compound	space group	theory	remark	result
Co3Ni3Cu	P6_3/m, no. 176	PBEsol+DMFT	-	max. long-lived d moment (PM state) 0.999 Bohr magnetons; largest instantaneous d-electron local moment 1.653 Bohr magnetons
La3InGe	Fmmm, no. 69	LAK	doubtful: it includes the strain energy of another functional's geometry	formation energy per atom -0.64 eV per atom